When InGaZnO4 (R3m) with Re on 11.1% of the In sites (1.4×10²¹ cm⁻³) (crystal with Ga and Zn in separate layers, periodic array of neutral dopants, at the undoped r2SCAN lattice, no spin-orbit coupling) is calculated with LAK on r2SCAN geometries (remark: not checked against measurements), the folding-corrected band slope dE/dk at the Fermi surface relative to the undoped band's is 0.94, the Fermi-surface spectral weight of the unfolded band is 94 %, the Re-derived fraction of the band at the Fermi level E_F is 3.9 % and the contribution of the replaced host atom to the band at the Fermi surface before doping is 2.9 %. We ran r2SCAN meta-GGA on N-doped InP (F-43m, 6.1×10²⁰ cm⁻³, 3.12% of P sites substituted) (periodically arranged neutral impurities, cell dimensions from r2SCAN+rVV10 for the undoped crystal, no spin-orbit interaction) (remark: not checked against measurements) and found that its conduction-band velocity normalised to the undoped value, after correction for supercell folding, at the energy to which one electron per dopant would fill the band is 0.96, its conduction-band spectral weight after unfolding, at the energy one electron per impurity atom would reach is 91 %, its nitrogen admixture in the conduction band at the level reached if each dopant gave one electron is 1.6 % and its projection of the pristine host conduction band onto the atom the dopant replaces, at the Fermi energy assuming one electron per dopant is 1.1 %.